Simulation summary

Within rev-vdW-DF2, O3 on O-precovered Ru(10-15) (8.9 O/nm²) (surface cell area 1.35 nm²) (remark: an adsorbed state may be short-lived; it may split as it lands; the search may have missed a lower arrangement of the layer) is found to have a shortest bond from adsorbate O to surface Ru of 1.97 Å and a O-O bond length within the adsorbate of 1.40 Å.
An In atom (bonded to 6 O at 2.07 to 2.39 Å) (the lower in coupling of 2 such) in amorphous In-Zn oxide (In:Zn = 5:1) (defect-free, quenched sample 3) was studied in HSE06 on r2SCAN geometries (remark: such values missed their lab check, which had only other elements; a learned potential made the glass), where its quadrupole coupling C_Q of ¹¹⁵In equals -314 MHz.